hexagonal GaN, In replacing Ga next to Fe replacing Ga, charge 0, spin 5/2, about Cs symmetry, nucleus: Ga with 4 N at 1.94 to 1.95 Å, 3.15 Å from the atom with the most spin, mean of 2 alike | r²SCAN on HSE06 geometries (remark: the isotropic part lacks core polarization; in a test radical the isotropic part was over 25% off the all-electron value) | Fermi contact term for ⁶⁹Ga: 7.43 MHz | axial hyperfine coupling constant b of ⁶⁹Ga (with A∥ = a + 2b): 1.00 MHz